At the r2SCAN level, FeGeOSe [P2_12_12_1, no. 19] shows a c-axis hole effective mass of 2.1 m_0, a m_h* along a of 3.6 m_0 and a b-axis hole effective mass of 4.8 m_0.

According to r2SCAN, NiCo6Ti5 [Immm, no. 71] has a titanium 3d density of states at the Fermi energy per eV per titanium atom of 0.54, a cobalt 3d density of states at the Fermi energy per eV per cobalt atom of 0.29 and a nickel 3d density of states at the Fermi energy per eV per nickel atom of 0.90.

At the r2SCAN level, K2Cr3As3 [Amm2] shows a J_s of 0.16 T and a spin polarization P at the Fermi energy of -21 %.

At the r2SCAN level, ordered Mg0.2Zn0.8O [P3m1, no. 156] shows an in-plane (ab) electron effective mass of 0.24 m_0 and an electron effective mass m_e* along the c direction of 0.51 m_0.

At the r²SCAN+rVV10 level, ordered Cs1.5K0.5CdBr4 [P-3m1, no. 164] shows an atomic volume of 40.2 A^3/atom.

At the r²SCAN+rVV10 level, Bi4Au3La3 [I-43d, no. 220] shows an electron density-of-states effective mass of 0.67 m_0, an effective conduction band density of states (300 K) of 1.4e+19 cm⁻³, an energy separation to the next conduction band of 0.45 eV, a m_h of 1.2 m_0, a hole density-of-states effective mass of 6.6 m_0 and a valence-band effective DOS at 300 K of 4.2e+20 cm⁻³.

At the r2SCAN level, NpTm2N4 [Pbam, no. 55] (remark: 4f levels left out) shows an energy above the convex hull of 0.0 meV atom⁻¹, a crystallographic density D_x of 11.15 g/cm3 and a net non-4f magnetic moment of 0.00 μB per formula unit.

According to r²SCAN+rVV10, C12H12N4 [P2_1/c, no. 14] has a b-axis electron effective mass of 2.3 m_0 and an electron effective mass m_e* along the c direction of 2.4 m_0.

According to r2SCAN, InYGe2 [P4/mmm, no. 123] has a 4s-projected electron count per Ge site in the occupied bands of 1.5, a Ge 4s-band center vs. E_F (occupied states) of -8.14 eV, a 4p-projected electron count per Ge site in the occupied bands of 2.6 and a Ge 4p-band center vs. E_F (occupied states) of -3.03 eV.

According to r2SCAN, VAg3S4 [C2/c, no. 15] has an atomic volume of 22.1 A^3/atom.

At the r2SCAN level, Sn3Ga3Sc2 [Pmmm, no. 47] shows an interband part of Im ε(ω) at a photon energy of 0.5 eV of 78, an interband part of Im ε(ω) at a photon energy of 0.75 eV of 67, an interband part of Im ε(ω) at a photon energy of 1 eV of 56, an interband part of Im ε(ω) at a photon energy of 1.25 eV of 44, an interband part of Im ε(ω) at a photon energy of 1.5 eV of 39 and an interband part of Im ε(ω) at a photon energy of 2 eV of 28.

According to r²SCAN+U, USrNa2F8 [I-4m2, no. 119] has a m(U) of 1.70 Bohr magnetons.